Calculated properties

Calculations on the (010) facet of NaLiH4N2 [Fdd2] (film 10.5 angstroms in thickness) with HSEsol yield a computed electronic band gap of 3.6 eV.

Calculations on the (110) facet of theta-Al2O3 [C2/m] (film 8.6 angstroms in thickness) with GGA-PBEsol yield an E_vac − E_CBM of 3.5 eV. Experimentally, Al2O3 (amorphous) has an electron affinity of 3 eV.

Calculations on the calcium titanium tin oxide Ca2TiSnO6 [R3] with MACE-MPA-0+D3(BJ) (machine-learned potential) yield a cell volume per atom of 13 Å^3/atom.

With GGA-PBE, we obtain for V2SnGeH2 [Pmm2] a cell volume per atom of 12 Å^3/atom.

With r²SCAN, we obtain for the (111) surface of L12 LaPd3 [Pm-3m] (4.8 Å film) a workfunction of 3.2 eV.

With r²SCAN, we obtain for the (11-20) facet of lithium bismuth niobium oxide Li2BiNbO6 [R-3] (film 7.9 angstroms in thickness) a computed electronic band gap of 1.5 eV.

With SCAN, we obtain for a neutral Ga monovacancy (next to 4 As) in InGaAsSb [P3m1] (32 atoms per supercell) (remark: doubtful: the moment doesn't fit the electron count, so bands are partly filled on this k-mesh) a computed E_LUMO − E_HOMO of 0.000 eV.

With GGA-PBE, we obtain for B6N3AsP2 [P31m] a hardness (Vickers, empirical estimate) of 24.60 GPa, an isotropic aggregate V_P of 10.69 km/s, a transverse sound velocity v_t of the polycrystalline aggregate of 6.658 km/s and a θ_D from elastic constants of 1043 K.

With SevenNet-0 (machine-learned potential), we obtain for LiAlS2 [R3m] a formation energy per atom of -1.2 eV/atom.

With vdW-DF-cx, we obtain for a two-dimensional crystal of molybdenum rhenium sulfide MoReS4 [Cm] (thickness of 2 layers) a workfunction of 4.6 eV.

Calculations on the (100) surface of Au2Cu2InSn [I4mm] (8.0 Å film) with GGA-PBEsol yield a DOS near E_F (about ±0.2 eV) of 0.368 states/eV per atom.

With PBE+D3(BJ), we obtain for Bi2InSbTe6 [Pm] a cell volume per atom of 32 Å^3/atom.

With r²SCAN, we obtain for the (010) facet of yttrium oxide Y2O3 [Pccn] (film 18.2 angstroms in thickness) a specific surface energy of 0.8 J/m2. In the lab, Y2O3 (cubic, Ia-3) shows a mean surface energy of 1.66 J/m² (surface enthalpy).

Calculations on a sheet of InGa5Te6 [Cm] (1 layer) with PBEsol+D3(BJ) yield an ionization potential (IP) of 5.0 eV.

Calculations on the tantalum niobium sulfide Ta3NbS8 [Cm] with DFT-LDA (remark: doubtful) yield a DOS near E_F (about ±0.4 eV) of 0.637 states/eV per atom.

Calculations on a neutral Lu vacancy in LuPd3 [Pm-3m] (32-atom cell, Pd-rich) with GGA-PBE (remark: doubtful: it includes the strain energy of another functional's geometry) yield an E_f of 1.7 eV.

With DFT-LDA, we obtain for the magnesium zinc oxide MgZnO2 [P3m1] (remark: doubtful: it includes the strain energy of another functional's geometry) a formation energy per atom of -2.3 eV/atom.

With HSEsol, we obtain for a two-dimensional crystal of GeCrTe3 [R-3] (thickness of 2 layers) a maximum spin magnetic moment on a single atom of 3.397 μB.

With r²SCAN, we obtain for a (110)-oriented slab of Ta (≈14-Å-thick layer) a DOS near E_F (about ±0.2 eV) of 1.192 states/eV per atom.

Calculations on the yttrium scandium nitride YSc2N3 [Immm] with GGA-PBE yield an a-axis length of 3.280 angstrom, a unit cell dimension b of 4.673 angstrom, a c-axis length of 9.865 angstrom, a volumetric mass density of 4.851 g cm⁻³, a mean distance to the closest neighbouring atom of 2.276 angstrom and a minimum nearest-neighbour distance of 2.246 angstrom.

Calculations on the gallium aluminum sulfide GaAlS3 [C2/m] with PET-MAD-S 1.6 (machine-learned potential) yield a formation energy per atom of -1.0 eV/atom.

With PBE0@PBE, we obtain for the (11-20) facet of ilmenite-type MgGeO3 (film 9.9 angstroms in thickness) an E_vac − E_CBM of 3.6 eV.

Calculations on the hafnium zirconium titanium oxide Hf2ZrTiO8 [I-4] with rVV10+U (remark: doubtful: it includes the strain energy of another functional's geometry) yield a ΔE_mix vs. I41/a HfZrO4 and I41/a HfTiO4 of -0.135 meV atom⁻¹.

With GGA-PBEsol, we obtain for the (010) facet of iron nickel boride FeNiB2 [P2_1/m] (film 6.0 angstroms in thickness) (remark: doubtful) a mean distance to the closest neighbouring atom of 1.910 angstrom, a slab thickness between the outermost nuclei of 4.435 angstrom and a minimum nearest-neighbour distance of 1.754 angstrom.